First-principles data

With PBEsol, we obtain for aluminum selenide (AlSe2) in P1 (on the lattice of GaSe2) (remark: doubtful: this method may have relaxed the cell to another structure than the given one) a bulk modulus of 26 GPa.